formula	symmetry	system	theory	strain energy [meV per atom]	mean in-plane normal stress in the tension-positive convention [GPa]
mercury(II) telluride	P4_2/mnm, no. 136	(001) in-plane biaxial strain of +0.5%	r²SCAN	0.284	0.243